DFT results

compound	system	theory	remark	shortest bond length Ge-H [Å]	longest bond length Ge-H [Å]	shortest bond length Ge-Cu (to the surface) [Å]	longest bond length Ge-Cu (to the surface) [Å]	height above the adsorbate-free surface's top heavy atom [Å]
clean Cu(111)	Ge atom (bonded to 3 H, and to 3 Cu of the surface; one of 2 alike) of intact adsorbed Ge2H6, coverage 1.14 × 10¹⁴ cm⁻²	r2SCAN+rVV10	partly dissociated, with a bond stretched by over 18%; at best metastable, as a reacted form is lower	1.53	1.71	2.39	2.86	2.1